DFT results

| Compound | Case | Functional | Remark | Energy of the proposed path's top relative to the gas-phase reactant [eV] |
|---|---|---|---|---|
| loss of one F atom from adsorbed AlHF2 to the Ir(111) surface, leaving AlHF* and F* | - | r2SCAN+rVV10//rev-vdW-DF2 | the same calculation in rev-vdW-DF2 missed its lab check; no saddle was found on the path; the top lies below the separated reactants or products | -2.01 |
| decomposition of adsorbed Zn(C2H5)2 to adsorbed Zn(C2H5) and adsorbed C2H5 on the Co(0001) surface | - | RPBE//rev-vdW-DF2 | it probably has a faster way to split; no saddle, as the path falls straight to the products; a reactant or product has no intact minimum | 0.77 |
| dissociation of adsorbed RhCl(PF3)2 into adsorbed Rh(PF3)2 and Cl on Si-precovered Rh(211) (4.5 Si atoms per nm²) | surface cell area 1.78 nm² | r2SCAN+rVV10//rev-vdW-DF2 | the same calculation in rev-vdW-DF2 missed its lab check on clean surfaces' barriers; the barrier may be far too high, as the path may not begin at the reactant's lowest pose; the barrier may be far too high, as the top wasn't joined to the reactant; no saddle, as the path falls straight to the products; the slab's lower magnetic state isn't used | -4.43 |
| the reaction AlI3* → AlI2* + I* on Al/Ni-terminated NiAl(110) precovered with 3.0 Me-amd per nm² | 1.64 nm² cell, Me-amd: N,N'-dimethylacetamidinate | r2SCAN+rVV10//rev-vdW-DF2 | the same calculation in rev-vdW-DF2 missed its lab check on clean surfaces' barriers; any barrier to entering the layer is left out; no saddle, as the path falls straight to the products; the top lies below the separated reactants or products | -0.80 |
| the reaction SiHCl3* → SiCl3* + H* on Ni/Si-terminated NiSi(111) precovered with 7.8 Ni per nm² | 1.16 nm² cell | r2SCAN+rVV10//rev-vdW-DF2 | the same calculation in rev-vdW-DF2 missed its lab check on clean surfaces' barriers; no saddle, as the path falls straight to the products | -1.83 |
| surface step Co(CO)4(ads) → Co(CO)3(ads) + CO(ads) on Co/Si-terminated CoSi(100) with a preadsorbed CH3 coverage of 5.1 nm⁻² | surface cell area 1.17 nm² | RPBE//rev-vdW-DF2 | the barrier may be too low, as DFT didn't follow the whole path; no saddle was found on the path | -0.25 |
| reaction Ti(CH3)2Cp2* → Ti(CH3)Cp2* + CH3* on Si-terminated C54-TiSi2(111) precovered with 5.5 I per nm² | surface cell area 1.82 nm² | optB88-vdW//rev-vdW-DF2 | the same calculation in rev-vdW-DF2 missed its lab check on clean surfaces' barriers; any barrier to entering the layer is left out; no saddle, and the path may rise further | -0.58 |
| the reaction O3* → O2* + O* on Ru(0001) precovered with 1.9 (MeCp) per nm² | 1.59 nm² cell | rev-vdW-DF2 | this method missed its lab check on clean surfaces' barriers; no saddle, as the path falls straight to the products; a reactant or product has no intact minimum | -3.78 |
| the reaction Si3H8* → SiH3SiH2* + SiH3* on Si-terminated TaSi2(10-12) precovered with 15.7 F per nm² | 1.53 nm² cell | RPBE//rev-vdW-DF2 | the layer has a lower arrangement that the search missed; the surface itself rearranges; counts from the reactant's rearranged layer; the search may have missed a lower arrangement of the layer; may include a further rebuilding of the surface; no saddle, and the path may rise further | 2.74 |
| PtCl2(CO)2(ads) → PtCl(CO)2(ads) + Cl(ads) on Si-terminated PtSi(011), axes b < a < c, at an I precoverage of 5.7 nm⁻² | surface cell area 1.58 nm² | optB88-vdW//rev-vdW-DF2 | the same calculation in rev-vdW-DF2 missed its lab check on clean surfaces' barriers; the barrier may be far too high, as the top wasn't joined to the reactant; any barrier to entering the layer is left out; no saddle, as the path falls straight to the products | 0.10 |
| the reaction Al(CH3CH(CH2)CH3)3* → Al(CH3CH(CH2)CH3)2* + CH3CH(CH2)CH3* on Al/Sc-terminated Al3Sc(111) precovered with 15.3 Al per nm² | 2.03 nm² cell | optB88-vdW//rev-vdW-DF2 | the same calculation in rev-vdW-DF2 missed its lab check on clean surfaces' barriers; the surface itself rearranges; the layer rearranges into a higher form than its reference, and a lower one may exist; no saddle, as the path falls straight to the products; the top lies below the separated reactants or products | -1.59 |
| Al(CH3)3* dissociation to Al(CH3)2* + CH3* on Ir-precovered IrAl(110) (Al/Ir termination, 15.6 Ir adatoms nm⁻²) | surface cell area 1.02 nm² | rev-vdW-DF2 | this method missed its lab check on clean surfaces' barriers; no saddle, as the path falls straight to the products; a reactant or product has no intact minimum | -2.78 |